First-principles data

PBE0-D3(BJ)//ωB97X-D3(BJ) predicts that gaseous RuS3 (name: ruthenium trisulfide) (remark: not checked against measurements; the double hybrid and the other functionals disagree) has an adiabatic ionization energy (the cation is rearranged) of 8.13 eV, an adiabatic electron affinity of 3.13 eV and an anion vertical detachment energy of 3.15 eV.
optB88-vdW//rev-vdW-DF2 predicts that SiH2Cl2 adsorbed on Co/Si-terminated CoSi2(110) (remark: the same calculation in rev-vdW-DF2 missed its lab check on binding energies; some starts fell apart, so it may be short-lived) has a harmonic free energy of adsorption at 10 Pa (200 °C) of 0.69 eV, a harmonic free energy of adsorption at 10 Pa (300 °C) of 0.92 eV and a harmonic free energy of adsorption at 10 Pa (400 °C) of 1.15 eV.
DFT-r2SCAN gives Sn on W's site at the top of the slip by 1/2[1-11] on (110) in W in Im-3m (remark: not checked against measurements) a segregation energy (on the site nearest the fault plane, negative if bound) of -0.969 eV and a change in the fault energy per 1% of sites (estimated for a dilute random solution) of -39.2 mJ/m².
DFT-r2SCAN predicts that an extra Bi atom in amorphous Pd78Cu6Si16 (relaxed from the largest voids, mean over sites) (remark: a learned potential made the glass) has a Bader charge of Bi (at the easiest hop's saddle) of 0.68 e, a Bader volume of Bi (at the easiest hop's saddle) of 19.7 Å³, a magnetic moment of Bi (at the easiest hop's saddle) of 0.0 μB and a distance from Bi to its nearest atom (at the easiest hop's saddle) of 2.64 Å.